Simulation summary

r2SCAN run on Co1 Pd1 [R-3m, No. 166], at 12 GPa finished: electronic density of states near the Fermi level (within about 0.2 eV) = 0.914 states/eV per atom, mean carrier speed at the Fermi energy = 4.153 10⁵ m/s, spin polarization near the Fermi level = -73.32 %, maximum atom-resolved spin moment = 2.068 μB; vs experiment: Co1 Pd1 (phase not stated) at ambient pressure: ordered moment = 1.97 μB (for Co, neutron diffraction)
PBEsol run on Cr5 Ta1 [Cmmm, No. 65], on the lattice of VCr5 finished: electronic density of states near the Fermi level (within about 0.2 eV) = 0.577 states/eV per atom
LAK run on Nb1 P1 S2 Sr1 [P4/mmm, No. 123] finished: electronic density of states near the Fermi level (within about 0.2 eV) = 0.328 states/eV per atom
HSE06 run on Al1 Mn1 Nb1 [P63/mmc, No. 194], on the lattice of NbMnGa finished: electronic density of states near the Fermi level (within about 0.2 eV) = 0.434 states/eV per atom, spin polarization near the Fermi level = 8.49 %, maximum atom-resolved spin moment = 3.678 μB